Compound; Symmetry; System; Functional; Remark; Defect formation energy [eV]
K4ZnPAs; No. 160; neutral P_{As}, 28-atom supercell, referenced to the pure elements; DFT-LDA; doubtful: it includes the strain energy of another functional's geometry; 0.19
hexagonal Na3Bi; P63/mmc; neutral Na vacancy, 24-atom cell, Bi-rich; PET-OMat-S+D3(BJ) (machine-learned potential); -; 0.45
osmium diselenide (OsSe2); No. 205; neutral Os_{Se}, 24-atom supercell, Os-rich conditions; rev-vdW-DF2; doubtful: it includes the strain energy of another functional's geometry; 3.26
TiMoN2; P-6m2; neutral Mo vacancy, 36-atom cell, from the pure elements; PET-OMat-S (machine-learned potential); -; 1.87
Al2AsSb; No. 1; neutral Vac_{Al} (site 1 of 6), 24-atom supercell, referenced to the pure elements; RPBE+D3; doubtful: it includes the strain energy of another functional's geometry; 2.72
mitrofanovite Pt3Te4; -; neutral Vac_{Pt} (next to 3 Pt and 3 Te), 28-atom supercell, Te-rich conditions; GGA-PBEsol; doubtful: it includes the strain energy of another functional's geometry; 1.37
LaZnSbO; No. 129; neutral Vac_{Sb}, 32-atom supercell, referenced to the pure elements; DFT-LDA; doubtful: it includes the strain energy of another functional's geometry; 1.99
Hf2SnSiO8; I-4m2; neutral Si vacancy, 48-atom cell, from the pure elements; PET-OMat-S (machine-learned potential); -; 13.41
Bi5SbTe6; No. 156; neutral Vac_{Te} (site 6 of 6), 36-atom supercell, referenced to the pure elements; PET-OMat-S+D3(BJ) (machine-learned potential); -; 1.85
gallium fluoride (GaF3); No. 167; neutral Ga_{i}, 32-atom supercell, F-rich conditions; rSCAN; doubtful: it includes the strain energy of another functional's geometry; 16.05
Zr5Bi3As; No. 193; neutral Vac_{As}, 36-atom supercell, referenced to the pure elements; GGA-PBE; -; 1.31
InGaO3; No. 148; neutral Cu_{i}, 40-atom supercell, referenced to the pure elements; GGA-PBEsol; -; 3.25
In2Ga2Se3Te; P3m1; neutral Te-on-Se antisite (site 3 of 3), 32-atom cell, from the pure elements; PBE+D3(BJ); -; 0.40
NaYS2; R-3m; neutral Y vacancy, 28-atom cell, from the pure elements; GGA-PBE; doubtful: it includes the strain energy of another functional's geometry; 9.68
Ti2NbMoN4; No. 164; neutral Mo_{Nb}, 32-atom supercell, referenced to the pure elements; PET-MAD-S 1.6 (machine-learned potential); -; 0.91
ScAl2As3; No. 187; neutral Vac_{As} (next to 6 Al), 24-atom supercell, referenced to the pure elements; GGA-PBEsol; -; 1.84
AgO; I41/a; neutral O vacancy, 32-atom cell, Ag-rich; GGA-PBEsol; -; 1.02
WMo3Se3Te5; Pm; neutral Se vacancy (next to 2 Mo and 1 W), 24-atom cell, from the pure elements; PET-OMat-S (machine-learned potential); doubtful: it includes the strain energy of another functional's geometry; 1.89
zinc indium sulfide (ZnIn2S4); No. 227; neutral Vac_{In}, 28-atom supercell, referenced to the pure elements; DFT-LDA; -; 5.12
ω-tungsten diboride; -; neutral Vac_{B} (site 1 of 3), 48-atom supercell, B-rich conditions; GGA-PBEsol; doubtful: it includes the strain energy of another functional's geometry; 2.75
Mg4TeSe3; No. 160; neutral Vac_{Se} (site 2 of 3), -3% biaxial strain in the (0001) plane of the ordered structure, 32-atom supercell, referenced to the pure elements; PET-OMAD-S+D3(BJ) (machine-learned potential); -; 4.01
CuInPI; I212121; neutral P vacancy, 32-atom cell, from the pure elements; GGA-PBE; doubtful: it includes the strain energy of another functional's geometry; 0.87
Pd6AlBBi; P-6; neutral Pd vacancy (8-fold site), 27-atom cell, from the pure elements; MACE-MPA-0 (machine-learned potential); -; 0.91
MgZn3O4; No. 121; neutral Mg_{Zn} (site 1 of 2), 32-atom supercell, referenced to the pure elements; PBEsol+D3; doubtful: it includes the strain energy of another functional's geometry; -2.37
TiIr2Al; P4/mmm; neutral Ir vacancy, 32-atom cell, from the pure elements; r²SCAN; -; 2.07
GeSi4C; No. 156; neutral Vac_{Si} (site 3 of 4), 24-atom supercell, referenced to the pure elements; MACE-MPA-0 (machine-learned potential); -; 2.67
Sc2InAl3N6; No. 8; neutral In_{Al} (site 2 of 3), 36-atom supercell, referenced to the pure elements; DFT-LDA; doubtful: it includes the strain energy of another functional's geometry; 3.31
NbW2Si6; No. 12; neutral Vac_{W}, 27-atom supercell, referenced to the pure elements; GGA-PBE; -; 3.49
perovskite potassium magnesium fluoride; No. 221; neutral O_{i}, 40-atom supercell, referenced to the pure elements; SevenNet-0+D3(BJ) (machine-learned potential); -; 3.20
Al2S3; R-3c; neutral S vacancy, 40-atom cell, S-rich; r²SCAN+D4; -; 4.38
Pt2GeSi; Pmma; neutral Si-on-Pt antisite (next to 2 Ge and 4 Si), 32-atom cell, from the pure elements; GGA-PBEsol; -; 3.48
PbCdSSe; No. 160; neutral S_{i}, 28-atom supercell, referenced to the pure elements; rev-vdW-DF2; -; 0.97